First-principles data

a Σ9(221) copper grain boundary with oxygen in interstice 1 and sulfur substituted at the tight site was studied in PET-MAD (a learned potential, grain ang: 14, relaxed ang: 10), where its segregation energy normalised per defect equals -0.54 eV and its excess free volume equals 1.29 Å. the Ru (10-14) GB + O interstitial (site #1) was studied in r2SCAN, where its segregation energy normalised per defect equals -2.55 eV, its grain boundary energy (GBE) equals 0.36 J/m^2 and its excess free volume equals 0.466 Å. Within r2SCAN, Sb-doped a-Pt0.50Si0.50/Si contact sample 2 (dopant on Si site 1, layer 1, coordination: 2 Pt + 2 Si) is found to have an extra volume due to the impurity atom of 11.5 Å³, a residual energy after dopant removal of 0.0025 eV and an abs(ΔV) remaining after removal of the dopant of 0.16 Å³. O* on strained Co(0001) (ε = -2%) was studied in r2SCAN (our DFT code, free layers: 2, k points: 12, layers: 4), where its E_ads(O) at 1/4 ML equals -2.67 eV and its differential O adsorption energy from 1/4 to 1/2 ML equals -1.73 eV. Within r2SCAN, interstitial P in the amorphous film of an a-Ti0.50Si0.50/Si contact (site 2, 3 Ti and 5 Si neighbors, sample 23) is found to have an extra volume due to the impurity atom of 8.41 Å³, a residual energy after dopant removal of 0.00045 eV and an abs(ΔV) remaining after removal of the dopant of 0.050 Å³. Within CCSD(T) at the basis limit, the pathway for SiH(SiH3) insertion into the H3Si-PH2 bond is found to have a well depth of the reactant complex of 113.77 kJ/mol, an activation barrier for insertion of -31.86 kJ/mol and a net energy change from reactants to products of -234.45 kJ/mol. Within r2SCAN, the Ru (11-21) GB + C interstitial (site #1) is found to have a segregation energy normalised per defect of -0.621 eV, a grain boundary energy (GBE) of 0.545 J/m^2, an excess free volume of 0.347 Å and a resistance-area product of 0.659 fΩ m². Within r2SCAN, substitutional As on Si site 10 (4 Ti and 4 Si neighbors) in the film of the amorphous Ti0.50Si0.50/Si contact (sample 6) is found to have an extra volume due to the impurity atom of 1.98 Å³, a residual energy after dopant removal of 0.0016 eV and an abs(ΔV) remaining after removal of the dopant of 0.24 Å³. substitutional Sb at the Ge site with 5 Ti and 2 Si neighbours (site 6) in the amorphous layer of the a-Ti0.50(Si,Ge)0.50/Si0.5Ge0.5 contact (sample 6) was studied in r2SCAN, where its extra volume due to the impurity atom equals 2.16 Å³, its residual energy after dopant removal equals 0.00063 eV and its abs(ΔV) remaining after removal of the dopant equals 0.056 Å³. the Se-for-Si substitution in layer 3 of a-Ti0.33(Si,Ge)0.67/Si0.5Ge0.5 interface sample 4 (site 1, NN: 3 Ge + 1 Si) was studied in r2SCAN, where its extra volume due to the impurity atom equals 5.57 Å³, its residual energy after dopant removal equals 0.0016 eV and its abs(ΔV) remaining after removal of the dopant equals 0.19 Å³. O/Rh(1 ML)/Pt(111) (3 L O2 dosed at 350 K) was studied in kinetic Monte Carlo on BEEF-vdW (VASP), where its θ_O equals 0.45 ML. the Si-site Al impurity in the amorphous overlayer of Ti0.62(Si,Ge)0.38/Si0.5Ge0.5 contact sample #4 (site #4, neighbors Ti ×6, Ge ×2, Si ×2) was studied in HSE06 with spin–orbit coupling, where its segregation energy ΔE_seg vs. bulk equals -0.38 eV and its electron Schottky barrier shift Δφ_Bn equals -0.01 eV. Within PET-MAD (a learned potential), O hopping along O-V(for Si³⁺)-CH2(for O) in amorphous SiO2 with an oxygen vacancy (around 110: Si-O-Si 148° and 155°) is found to have an activation energy for migration of 0.15 eV. Ga migration along Si⁴⁺-O-Si⁴⁺ in amorphous SiO2 containing an oxygen vacancy (across site 47, Si-O-Si angle 167°) was studied in r2SCAN (VASP, on a learned potential's structure, spin orbit: False), where its E_final − E_initial for the jump equals -1.06 eV. Within r2SCAN, a Σ3(111) grain boundary in Ir with Si for its tight atom is found to have a segregation energy normalised per defect of -0.53 eV and an excess free volume of 1.71 Å. Within ωB97M-V (Psi4), the SiH(NH2) + H3Si–I insertion reaction is found to have a well depth of the reactant complex of 12.23 kJ/mol. Within r2SCAN (CP2K, relaxed, mesh: 1, spin orbit: False), As migration along Si⁴⁺-O-Si⁴⁺ in amorphous SiO2 (model A, across site 1, Si-O-Si angle 119°) is found to have an activation energy for migration of 0.49 eV. Within MP2 (Psi4, basis: cc-pwCVTZ), the elimination of SiF2 from F2(H3SiO)Si-SiF3 is found to have a net energy change on reaction of 1.225 eV. phosphorus diffusing along Si³⁺–O–Si⁴⁺ bridge 19 (bond angle 143°) in SiO2/Si(110) interface model A strained by +3.0% was studied in HSE06 (VASP, on relaxed structures, test path: True), where its activation energy for migration equals 0.76 eV. O* on the Pt monolayer of Pt/Au/Pd(111) was studied in the mean of r2SCAN and BEEF-vdW (remark: a layer is far from its own lattice), where its E_ads(O) at 1/4 ML equals -1.02 eV, its ν_⊥(O) at 1/4 ML equals 473 cm^-1 and its energy change on swapping the surface and subsurface layers under oxygen equals 0.38 eV/atom. O* on the Ir monolayer of Ir/Pt/Os(0001) was studied in HSE06 (VASP, free layers: 2, layers: 4), where its E_ads(O) at 1/4 ML equals -2.25 eV and its ΔΦ at 1/4 ML equals 0.24 eV. a Σ27(115) copper grain boundary with sulfur replacing the host atom at the spacious site was studied in r2SCAN (our DFT code, on a learned potential's structure, mesh ang: 32), where its segregation energy normalised per defect equals -0.38 eV and its grain boundary energy (GBE) equals 0.43 J/m^2. oxygen on a monolayer of Tc on Pt on Pd(111) was studied in HSE06 (our DFT code, cutoff ev: 520, free layers: 2, k points: 16, layers: 4), where its E_ads(O) at 1/4 ML equals -3.96 eV and its ΔΦ at 1/4 ML equals -0.21 eV. substitutional S on Si site 2 (5 Ti and 3 Si neighbors) in the film of the amorphous Ti0.50Si0.50/Si contact (sample 1) was studied in r2SCAN (our DFT code, on VASP's structure), where its segregation energy ΔE_seg vs. bulk equals -1.73 eV and its electron Schottky barrier shift Δφ_Bn equals 0.047 eV.